First-principles data

I adatom on Ir(111) precovered with 2.9 PF$_{3}$ per nm², 1.03 nm² surface supercell
functional: rev-vdW-DF2
shortest bond from adsorbate I to surface Ir: 2.70 Å